Q: What does LDA on r²SCAN+rVV10 geometries give for a zero-bias junction of FE Hf0.5Zr0.5O2(001) (Pca2_1) with Ta-terminated TaN(111) on both sides (ordered alloy slab spanning 8 cation planes, NaCl-structure TaN constrained to the film's in-plane lattice, one domain, abrupt interfaces, 1/2 extra hydrogen per outermost cation at the top interface, P referenced to cubic fluorite and pointing away from that interface) (remark: not checked against measurements; an electrode reconstructed in the reference capacitor)?
A: The Φ_n(top interface) − Φ_n(stoichiometric top interface) is -0.08 eV.

Q: What does r²SCAN-D4//ωB97X-D3(BJ) give for GaCl2(CF3COCHCOCF3) + e⁻ → GaCl2 + [CF3COCHCOCF3]⁺ (rearranged) + 2 e⁻, gas phase (hfac: hexafluoroacetylacetonato) (remark: not checked against measurements)?
A: The thermodynamic threshold energy at 0 K is 14.39 eV.

Task: estimate the rev-vdW-DF2 result for the reaction CoCl2* → CoCl* + Cl* on Si-terminated CoSi2(111) precovered with 16.1 Si per nm² (1.12 nm² cell) (remark: this method missed its lab check on clean surfaces' barriers).
Answer: reverse barrier height, E_b,rev, from products at infinite separation on the surface 0.97 eV, apparent activation energy relative to the gas-phase reactant -2.66 eV and transition-state destabilization relative to the clean surface, both energies referenced to the gas (positive = less stable) 0.66 eV

Task: estimate the RPBE on r²SCAN+rVV10 geometries result for wurtzite Al0.67Sc0.33N(0001) sandwiched between short-circuited Ru(0001) electrodes (8 cation planes thick, ordered alloy with zigzag chains of the rarer cation, hcp Ru strained to fit the film, abrupt single-domain model, with 1/3 N removed for each outermost cation at its top interface, polarized toward the top interface) (remark: not checked against measurements).
Answer: out-of-plane internal field E_int in the film (positive if parallel to the polarization) -2.7 MV/cm

Task: estimate the r²SCAN+rVV10 result for a loss peak (mostly the O-H stretch of weakly hydrogen-bonded OH bonded to Si) in the infrared difference spectrum (after less before, reacting groups only, field normal to the surface, 20 cm-1 line width) of the step O-SiMe3* + SiH2Cl2 → O-SiH2Cl* + SiMe3Cl (earlier: SiMe3(NMe2) binds at O-H and loses NMe2 as HNMe2) on (101) surface of α-cristobalite SiO2 with 4.9 Q³ silanols/nm² (1.6 nm² surface cell) (remark: not checked against measurements; the product may have lower forms).
Answer: IR intensity loss per cell (equivalent single line of the same peak height) 17 km/mol

Q: What does ωB97M-V/SMD//B3LYP-D4 with no outer waters give for aqueous [Pb(C2HO4)(H2O)2]⁺ (distorted seesaw, singlet, ligand bound by 2 carboxyl O, protonated at carboxyl O; ligand, in any protonation state: oxalate)?
A: The lowest Pb–O(carboxyl) Wiberg bond index is 0.18, the greatest Wiberg BO of any Pb–O(carboxy) bond is 0.33, the lowest Pb–H2O bond order (Wiberg) is 0.24 and the highest WBI among the Pb–H2O bonds is 0.27.

Q: What does BEEF-vdW on rescaled rev-vdW-DF2 geometries give for H diffusion into the Rh(100) surface (most weakly bound H adatom at a coverage of 15.5 atoms/nm² (9 per cell), the rest remaining adsorbed, from its most stable surface site to its most stable subsurface site within 2.15 Å of the surface) (remark: not checked against measurements)?
A: The overall activation barrier E_a (not ZPE-corrected) is 0.74 eV.

Task: estimate the HSE06 on r²SCAN+rVV10 geometries result for the polar Pca2₁ phase of Hf0.25Zr0.75O2 with 12.5 cat.% La and compensating vacancies on 3.12% of O sites (no applied stress, one quasirandom Zr21Hf7La4O62 supercell, single-domain homogeneous reversal, Pbcm-mediated, O crossing from one side of the cation planes to the other) (remark: not checked against measurements; the polar phase is strongly distorted; includes an atom's hop to another site).
Answer: ferroelectric switching energy barrier 197.8 meV per formula unit

Task: estimate the LAK ΔSCF on r²SCAN geometries result for a Zn atom (neighbours O at 1.88, 1.97, 2.01 and 2.09 Å; nearest metal Zn at 2.83 Å) in amorphous In-Ga-Zn oxide (In:Ga:Zn = 1:4:1) (defect-free, quenched sample 4) (remark: not checked against measurements; a learned potential made the glass).
Answer: ΔE_B(Zn 2p) with respect to the pristine-film Zn average -0.10 eV

Task: estimate the r²SCAN+rVV10 result for the reaction MgCp2 → Mg(C5H5)* + C5H5* (dissociative adsorption) on bare TiN(100) surface (1.16 nm² supercell) (remark: a structure isn't fully relaxed; the saddle covers only a later part of the step; the saddle may be that of another motion).
Answer: ΔZPE of the activation barrier, relative to the path's initial state -0.02 eV and ZPE(TS) − ZPE(separated reactants) -0.05 eV

Q: What does optB86b-vdW on r²SCAN geometries give for Fe_W in hexagonal tungsten carbide (WC) (space group #187)?
A: The Fe site moment, m(Fe) is 0 μB.

Task: estimate the r2SCAN result for a Ga atom (bonded to 4 O; 3.76 Å from the defect) at interstitial H (charge -1; as H on metal; nearest metals Ga at 1.7 Å, Ga at 1.8 Å, Zn at 2.7 Å, Zn at 3.0 Å and Ga at 3.1 Å) in amorphous Ga-Zn-O with Ga:Zn = 2:1 (remark: such values missed their lab check; a learned potential made the glass; usually not the lowest form at this charge).
Answer: ⁷¹Ga NMR quadrupolar coupling parameter C_Q -18.3 MHz and electric field gradient asymmetry parameter 0.74

Q: What does HISS give for a near-interface Ge dangling bond with two Si and one Ge back-bonds at SiO2 on strain-relaxed Si0.5Ge0.5(001) (1.4 Å into the Si0.5Ge0.5 from interface 1, total charge +1, reaction: Ge-H → bare Ge + H in a nearby bond) (remark: one path at one site in one model; the same calculation in HSE06 missed its lab check)?
A: The energy of the transition state relative to the neutral passivated site alone and a hole at the valence-band edge of Si0.5Ge0.5 is 2.25 eV and the final-state energy relative to the neutral passivated site and a hole at the Si0.5Ge0.5 valence-band maximum is 1.61 eV.

Q: What does ωB97M-V/SMD//B3LYP-D4 give for the intermediate in the aqueous oxidation of the Cd-Se bond of Cd(OH)(H2O)2-SeH (a cluster model of CdSe) by H2O2 (3 further explicit waters, etchant at 1 mol/L, multistep oxidation; at this point: with the bond whole and a new group other than water on the metal)?
A: The Cd-Se WBO (bond to leaving group) is 0.42, the central Cd atomic charge (IAO) is 1.45 e and the intrinsic atomic orbital (IAO) charge of the departing selenium is -0.77 e.

Task: estimate the r2SCAN result for Ag_V in hexagonal vanadium nitride (VN) (space group #187) (chemical potentials bounded by the elemental phases or spontaneous vacancy formation, competing compounds not considered) (remark: not checked against measurements).
Answer: dissolution energy of Ag from bulk Ag (V-rich) 7.05 eV and dissolution energy of Ag from bulk Ag (N-rich) 4.34 eV

Q: What does optB88-vdW//rev-vdW-DF2 give for BH3(ads) → BH2(ads) + H(ads) on Ru(10-15) at a B precoverage of 11.8 nm⁻² (supercell area of 1.35 nm²) (remark: the same calculation in rev-vdW-DF2 missed its lab check on clean surfaces' barriers)?
A: The E_a from the adsorbed reactant is 0.18 eV, the reverse barrier height, E_b,rev, from products at infinite separation on the surface is 0.36 eV, the apparent activation energy relative to the gas-phase reactant is -2.31 eV and the transition-state destabilization relative to the clean surface, both energies referenced to the gas (positive = less stable) is 0.26 eV.